Calculated properties

tetragonal SrRhPdGa2 (space group P4/nmm) | DFT (r2SCAN) | avg. Bader vol. (Sr): 18.0 Å3 | avg. Bader vol. (Rh): 24.2 Å3 | avg. Bader vol. (Pd): 21.7 Å3 | avg. Bader vol. (Ga): 16.6 Å3